PbHgCa in P6_3mc, no. 186 | r2SCAN+rVV10 | magnetization M: 0.00 μB/atom
Ga7Pt3 in Im-3m, no. 229 | r2SCAN | formation energy: -0.56 eV per atom
Cd2GeAs4 in Pnma, interstitial C | the study of a defect (r2SCAN, against HSE06's band edges) | defect formation energy at mid-gap under the most favorable growth conditions: 4.12 eV | energy to form the interstitial from its elemental reservoir at a mid-gap Fermi level: 4.12 eV
BeZnSi2N4 in I-4, no. 82, (110) surface plane | r2SCAN+rVV10 (remark: from the mean of two faces 0.9 eV apart) | χ (semilocal DFT): 2.67 eV | semi-local DFT ionization potential (IP): 6.69 eV
Bi3GeSe6 in Cmc2_1, no. 36, (021) surface plane | r2SCAN+rVV10 | surface energy per unit area: 0.31 J/m^2
V2NaO4 in Pmmn, no. 59, (001) surface plane, on: anion | r2SCAN+U | ΔE_H* (anion site): -0.83 eV
InZnAsTe in Pca2_1, no. 29 | HSE06 | computed VBM–CBM gap: 1.22 eV
BeTa6Zr6 in Fd-3m, no. 227, spin-restricted | r2SCAN | density: 10.34 g/cm³ | cohesive energy (E_coh): 6.53 eV per atom | DOS at E_F: 1.274 per eV per atom
Au2PdHf in Pmmn, no. 59, (021) surface plane, slab: large | r2SCAN | ΔE_H* (r2SCAN): -0.44 eV | ΔE_N* (r2SCAN): 0.07 eV | r2SCAN adsorption energy of H relative to that of N: -0.51 eV
Co3C in Pnma | r2SCAN | magnetization M: 0.98 μB/atom
BiHf2 in I4/mmm, no. 139, (001) surface plane, sites: 1 | RPA, on RPBE's structures (remark: relaxed again to a volume 8% larger than its try's) | hydrogen adsorption energy in the random phase approximation: 0.05 eV | chlorine adsorption energy in the random phase approximation: -2.02 eV | RPA adsorption energy difference ΔE_H* − ΔE_Cl*: 2.07 eV
WLiNa3O5 in P-1, no. 2 | r2SCAN | computed VBM–CBM gap: 3.95 eV
ScBa2LiO4 in P4/mmm, no. 123 | r2SCAN | magnetization M: 0.00 μB/atom
Ga2Se5 in C2/m, no. 12 | HSE06+D3 | mean atomic volume: 23.3 Å3/atom
TiFe2O5 in C2/c, no. 15, neutral missing oxygen atom (V(O)) | r2SCAN | total magnetic moment change ΔM upon vacancy formation: 0.00 μ_B
L12 ScIr3 in Pm-3m, (111) surface | r2SCAN | WF: 4.50 eV
ZnBaO2 in P3_121, no. 152, ion: H, by: interstitial, directions: 1 | a learned potential (on structures that it relaxed and DFT didn't) | MLFF-predicted migration energy E_m of H_i along the easiest route: 0.614 eV
AlCdAsSe in R3m, no. 160, neutral missing selenium atom (V(Se)), selenium-rich environment | LDA | ΔE_f: 2.38 eV
Bi2SmO4Cl in P4/mmm, no. 123 | r2SCAN | formation energy: -2.20 eV per atom
CsTlF4 in Pbcm, Hg on Tl's site | the study of a defect (r2SCAN, against HSE06's band edges, with one trapped carrier's self-interaction removed) | defect formation energy at mid-gap under the most favorable growth conditions: 0.21 eV
NbTiTe4 in P2/m, no. 10 | vdW-DF3-opt2 | mean atomic volume: 26.2 Å3/atom
MgSr3Si2O8 in C2/c, no. 15 | DD-r2SCANH with spin-orbit coupling | excess of the smallest direct bandgap over the fundamental bandgap at the DD-r2SCANH level: 0.00 eV
Al5Co2 in P6_3/mmc, no. 194 | r2SCAN | magnetization M: 0.00 μB/atom
AlAg2BO4 in I-4, no. 82 | r2SCAN | magnetization M: 0.00 μB/atom